DFT results

| crystal | space group | method | ratio of absorption cross-section to particle volume for a small sphere suspended in water at wavelengths of 400 to 700 nm [μm²/μm³] | ratio of absorption cross-section to particle volume for a small sphere suspended in water at wavelengths of 700 to 1350 nm [μm²/μm³] |
|---|---|---|---|---|
| La2Pd3Ga | Fmmm, #69 | r²SCAN | 19 | 6.6 |
| Nb2PtTe6 | C2/m | r2SCAN+rVV10 | 11 | 3.5 |
| Cu3Ag | P63/mmc, #194 | r²SCAN | 25 | 2.4 |
| CsNi2F6 | Fd-3m, #227 | r2SCAN+U | 5.8 | 23 |
| Er2Al3Si2 | C2/m, #12 | r²SCAN | 10 | 4.2 |
| Ba2Ni3 | P-3m1, #164 | r2SCAN+rVV10 | 25 | 8.2 |
| NaHgSb | P63mc | r2SCAN+rVV10 | 11 | 2.6 |
| ZrAgGaAl | Pmmm, #47 | r²SCAN | 14 | 6.9 |
| NiPt2Cu | P4/mmm, #123 | r²SCAN | 15 | 3.3 |
| Mo3N2 | R-3c | r²SCAN | 12 | 4.1 |
| Pd6Ag5S | Immm, #71 | r²SCAN | 20 | 5.1 |
| LaAg4In2 | I4/mmm, #139 | r²SCAN | 16 | 4.8 |